Cd3MgS3Se (P3m1) by DFT (PBEsol) (remark: doubtful) -> ⟨ε∞⟩ 5.919, zero-frequency electronic refractive index (directional average) 2.433
MoMn2Si (Fm-3m) by HSE06 hybrid DFT -> calculated E_gap 0.0 eV
strontium silver phosphide SrAg4P2 (R-3m) by HISS (remark: without LO-TO splitting) -> highest phonon wavenumber at q = 0 (without LO–TO splitting) 242 cm⁻¹
zinc silicide Zn2Si (Fm-3m) by HSE06 hybrid DFT -> density of states N(E) averaged over approximately EF ± 0.2 eV 0.169 states/eV per atom, average electron speed at the Fermi level 10.40 10⁵ m/s